revTPSS gives trigonal Al3 In3 P1 Sb5 (#156) a calculated band-gap energy of 0.00 eV. TASK gives orthorhombic ordered Zr0.5Ti0.5S2 (#74) a calculated band-gap energy of 0.48 eV. optPBE-vdW predicts that triclinic Br3 Cl1 K1 O1 V1 (#1) ((001)-plane biaxial strain: +1.5%) has a calculated band-gap energy of 0.73 eV. r2SCAN+SOC predicts that tetragonal Ca3 Ga1 Zn2 (#123) ((100)-plane biaxial strain: -0.5%) has a calculated band-gap energy of 0.00 eV. DD-r2SCANH gives monoclinic Al1 As1 Ga1 In2 P3 (#8) ((010)-plane biaxial strain: -1%) a calculated band-gap energy of 1.95 eV. HSE06 gives rhombohedral Ba1 I6 K2 Sn1 (#146) (-0.8% uniaxial deformation along [11-20]) a calculated band-gap energy of 3.61 eV. r²SCAN gives rhombohedral Al1 N1 (#160) (+1.6% uniaxial deformation along [0001]) a calculated band-gap energy of 4.45 eV. Experimentally, unstrained Al1 N1 (2H, P63mc) has a band gap of 6.2 eV (300 K). HSE06 predicts that tetragonal Li3 Nb1 O4 (#139) has a calculated band-gap energy of 2.67 eV. HSE06 predicts that YCo2Si2 (I4/mmm) (on the lattice of CaCo2Si2) has a calculated band-gap energy of 0.00 eV. LDA predicts that CaF2-type CoSi2 (shear strain of +4.5% between the [110] and [001] directions) has a calculated band-gap energy of 0.00 eV. BEEF-vdW gives orthorhombic V1 W1 Zr1 (#74) a calculated band-gap energy of 0.00 eV. r2SCAN+rVV10 gives rhombohedral Bi2 Zr3 (#166) a calculated band-gap energy of 0.00 eV. HSE06 predicts that orthorhombic Cr3 Ti1 W2 (#38) has a calculated band-gap energy of 0.00 eV. PBEsol+DMFT gives Ca2RhGaN (P4/mmm) a calculated band-gap energy of 0.00 eV. HSE06 predicts that rhombohedral Cd4 Hg1 S1 Te4 (#160) ((0001)-plane biaxial strain: +0.8%) has a calculated band-gap energy of 0.74 eV. HSE06 gives KLu2TaO6 (C2/m) a calculated band-gap energy of 5.55 eV.